Simulation summary

BaLaFeO4 (I4mm) was studied in DFT-r2SCAN, where its mean density of states in a window of roughly ±0.2 eV centred on E_F equals 0.183 states/eV per atom, its near-E_F spin polarization equals -68.97 % and its largest local magnetic moment (spin contribution) equals 3.836 Bohr magnetons.
Within DFT-PBEsol, InAl3N2P2 (P3m1) (remark: without LO-TO splitting) is found to have a top zone-centre optical mode of 682 cm^-1.
RhCuTe4 (P2/m, monoclinic) (+0.8% [100] uniaxial strain) was studied in SevenNet-l3i5 (machine-learned potential) (remark: without LO-TO splitting), where its top zone-centre optical mode equals 187 cm^-1.
Within PET-OMat-S (machine-learned potential), Ca2MgNBi (P4/mmm, tetragonal) is found to have an E_form of -0.9 eV atom⁻¹.